Computed values

- Cr3Si-type Nb$_{3}$Si, Ni$_\text{Nb}$, 1 in 24: r2SCAN density of states within about 0.4 eV of the Fermi energy 0.851 states/eV per atom
- ordered MoS$_{0.5}$Se$_{0.5}$Te, two-dimensional (2D) nanosheet: N12 (remark: doubtful) E$_{vac}$ − E$_{CBM}$ 3.69 eV